Task: estimate the r²SCAN result for W₂Pd₃Pt₄ in C2/m, no. 12.
Answer: colour CIELAB (L*) 82, colour CIELAB (a*) 1, colour CIELAB (b*) -6 and colour CIELAB (C*) 6

Task: estimate the r²SCAN result for ThRu₃C in Pm3̄m, no. 221.
Answer: colour CIELAB (L*) 72, colour CIELAB (a*) 2, colour CIELAB (b*) -1 and colour CIELAB (C*) 3

Q: What does r²SCAN give for Pd₉Bi₂Sb in P4/mmm, no. 123?
A: The colour CIELAB (L*) is 84, the colour CIELAB (a*) is 0.00, the colour CIELAB (b*) is 2 and the colour CIELAB (C*) is 2.

Q: What does r²SCAN give for CaPdAs in P-6m2?
A: The colour CIELAB (L*) is 66, the colour CIELAB (a*) is 0.00, the colour CIELAB (b*) is -8 and the colour CIELAB (C*) is 8.

Q: What does r²SCAN give for Zr₃Ir₄Ge₂Si₂ in Immm, no. 71?
A: The colour CIELAB (L*) is 74, the colour CIELAB (a*) is 1, the colour CIELAB (b*) is -1 and the colour CIELAB (C*) is 1.

Task: estimate the r²SCAN result for Ag6Au5Sn in Immm.
Answer: colour CIELAB (L*) 92, colour CIELAB (a*) -1, colour CIELAB (b*) 9 and colour CIELAB (C*) 9

Task: estimate the r²SCAN result for MgZr5Ni6 in Immm.
Answer: colour CIELAB (L*) 74, colour CIELAB (a*) -2, colour CIELAB (b*) 1 and colour CIELAB (C*) 2

Q: What does r²SCAN give for Sr2PdSn6 in P-3m1?
A: The colour CIELAB (L*) is 83, the colour CIELAB (a*) is -1, the colour CIELAB (b*) is -1 and the colour CIELAB (C*) is 2.

Task: estimate the r²SCAN result for Co₂TiIn in P4/mmm, no. 123.
Answer: colour CIELAB (L*) 77, colour CIELAB (a*) 5, colour CIELAB (b*) -1 and colour CIELAB (C*) 5

Q: What does r²SCAN give for ScAuAs₂ in P4/nmm, no. 129?
A: The colour CIELAB (L*) is 78, the colour CIELAB (a*) is 5, the colour CIELAB (b*) is 1 and the colour CIELAB (C*) is 5.

Q: What does r²SCAN give for HfNbC in Pmn2₁, no. 31?
A: The colour CIELAB (L*) is 73, the colour CIELAB (a*) is 0.00, the colour CIELAB (b*) is 2 and the colour CIELAB (C*) is 2.

Task: estimate the r²SCAN result for VWCr₂ in Fm3̄m, no. 225.
Answer: colour CIELAB (L*) 82, colour CIELAB (a*) -2, colour CIELAB (b*) 2 and colour CIELAB (C*) 2